First-principles data

Calculations on a Ta atom (in CH3Cl3Ta; bonded to C and 3 Cl, and to 2 O of the surface) of the adsorbed product of the step O-TaCl4* + AlMe3 → O-TaMeCl3* + AlMe2Cl (earlier: TaCl5 binds at O-H and loses Cl as HCl) on silanol-terminated SiO₂ (α-cristobalite, (101) face) with 4.9 single ≡Si–OH sites per nm² (areal coverage of 0.61 per square nanometer) with r2SCAN ΔSCF on r2SCAN+rVV10 geometries (remark: its lab check passed, but had no case like this; its calibration, in a metal, may not carry over; the product may have lower forms; less sure for a transition metal in a compound) yield a core-level Ta 4f7/2 binding energy (from the vacuum level of the adsorbate-free surface, calibrated to one measured line) of 32.83 eV.